DFT results

MnP-type nickel germanide(001) slab, film thickness 5.8 Å
functional: PBE
density of states within about 0.2 eV of the Fermi level: 0.572 states/eV per atom

TiMoC (space group P3m1)
functional: PET-OMat-S (machine-learned potential)
lowest optical phonon at the zone centre (negative if imaginary): 191.6 cm⁻¹